Computed values

At the PBEsol level, RbLi2SbCl6 (R-3) shows a polycrystalline shear modulus in the Voigt-Reuss-Hill approximation of 7.73 GPa, a polycrystalline Young's modulus (Hill) of 19.86 GPa, an elastic constant C11 of 32.47 GPa, an elastic constant C12 of 10.60 GPa and an elastic constant C13 of 7.60 GPa.

At the HISS level, Sr3PbH2 (Cmcm) shows a frequency of the lowest Γ-point optical mode (negative values denote imaginary frequencies) of 33.95 1/cm.

According to AK13, MgHg2Zn2Te5 (C2221) has a CBM effective mass of 0.16 mₑ.

According to PBEsol, Cs2NiBrCl5 (I4mm) has a formation energy of -1.23 eV/atom.